Computed values

Formula, Symmetry, System, Functional, Remark, m_e* [m₀], expt.
KO4I, I41/a, -, PW91, -, 0.75, -
trigonal MgCd2ZnO4 (magnesium cadmium zinc oxide), "P3m1, no. 156", -, PBE, -, 0.11, -
rhombohedral ordered Ge0.1Si0.9, "R3m, no. 160", -, GFN1-xTB (tight binding), -, 0.38, -
monoclinic CdMnS2 (cadmium manganese sulfide), "Cm, no. 8", "under uniaxial strain of +2.4% in the [100] direction, other dimensions fixed", LDA, -, 0.22, -
orthorhombic ordered W0.25Mo0.75Se2, "Pmm2, no. 25", +1.5% (010) biaxial strain, rev-vdW-DF2, doubtful, 0.92, -
rhombohedral ordered Hf0.25Ti0.75O2, "R-3m, no. 166", -, PBE, -, 0.93, -
hexagonal ordered InSe0.5S0.5, "P-6m2, no. 187", -, PBE+D3(BJ), -, 0.10, -
NaPbZrNbO6, F-43m, -, PBE, -, 0.50, -
orthorhombic ordered Hf0.25Zr0.75O2, "Pmmm, no. 47", P = 9 GPa, optB88-vdW, -, 0.80, -
orthorhombic ZnCdSeTe, "Pmm2, no. 25", +1% uniaxial strain parallel to [010], PBE+D3(BJ), -, 0.07, -
hexagonal CdS (cadmium sulfide), "P63mc, no. 186", -, PBE+D3(BJ), -, 0.12, "CdS (wurtzite, P63mc): electron mass 0.21 m_e (300 K)"
monoclinic ordered WSe1.75S0.25, "Cm, no. 8", -, GFN1-xTB (tight binding), doubtful, 0.63, -
orthorhombic LaHfNO2, "Pmma, no. 51", -, PBE, -, 0.58, -
tetragonal TiSi5N8, "I-4, no. 82", -, GFN1-xTB (tight binding), -, 3.92, -
Ta2O5, Pbam, -, PBE, -, 0.71, -
GaP, R-3m, at 4 GPa, LDA, -, 0.27, "GaP (F-43m): electron mass 0.25 m_e (n-type, cyclotron mass, B along [100], pulsed-field cyclotron resonance)"